Simulation summary

Al (#225), cleavage fracture on a (111) plane decorated with Se_Al substitutional defects, selenium sheet concentration 3.63/nm², equivalent to 1 in every 4 primitive planar cells, neutral supercell, to be split at an interlayer distance of 2.30 Å, Se in the still intact crystal / DFT (r2SCAN) / net Bader charge of selenium -1.68 e / shortest selenium-aluminum distance 2.456 Å / sheet-normal dilatation 0.27 Å
2H-WSe2 (P63/mmc), Cl on Se's site next to interstitial H, 2H polytype, at the measured lattice, charge 0 / DFT (r2SCAN) / average partial charge from Bader analysis of 2 selenium atoms 3.9 Å away from the defect center -0.53 e / average partial charge from Bader analysis of 2 tungsten atoms 4.0 Å away from the defect center 1.07 e / average partial charge from Bader analysis of 2 selenium atoms 4.6 Å away from the defect center -0.56 e / average partial charge from Bader analysis of 2 selenium atoms 4.7 Å away from the defect center -0.52 e / Bader charge on a single W atom at 5.1 Å from the defect centre 1.07 e
gaseous bis(trimethylsilyl)selenium (Se(SiMe3)2), Se atom (bonded to 2 Si), isolated gas-phase molecule / r2SCAN on r2SCAN+rVV10 geometries / Se Bader charge (ground state) -1.26 e / Bader charge on Se in the core-hole state, including the charge of the hole -0.69 e
Ru (#194), Se substituting for Ru at the I2 intrinsic stacking fault on (0001) / DFT (r2SCAN) / net atomic charge of Se from Bader analysis, site nearest the fault plane -0.38 e / nearest-neighbor distance of Se on the site nearest the fault plane 2.687 Å / Bader charge of Se far from the fault -0.34 e / Se nearest-neighbour distance far from the fault plane 2.656 Å / relaxation volume far from the fault 2.6 Å3